With DFT (PBE), we obtain for WSiO$_4$ in I$\bar{4}$m2, tetragonal a V/N of 11 Å³ per atom.

With DFT (PBE), we obtain for TlInSeTe in Ima2 a V/N of 33 Å³ per atom.

Calculations on Re$_3$Mn$_3$Pt$_2$ in Amm2, orthorhombic with PET-OMat-S (machine-learned potential) yield a V/N of 14 Å³ per atom.

Calculations on Th$_3$Tl$_5$ in Cmcm, orthorhombic (biaxial ε$_∥$ = -0.5%, (001) plane) with MACE-MPA-0 (machine-learned potential) yield a V/N of 29 Å³ per atom.